{"formula": "Ni(dmap)2 adsorbed on Ni-terminated δ-Ni2Si(100) (axes b < a < c) precovered with 5.1 I per nm²", "case": "1.57 nm² cell, dmap: 1-dimethylamino-2-propoxide", "xc": "r2SCAN+rVV10//rev-vdW-DF2", "remark": "a rough estimate, and no saddle", "energy to press the molecule through the layer, relative to the gas [eV]": 0.26}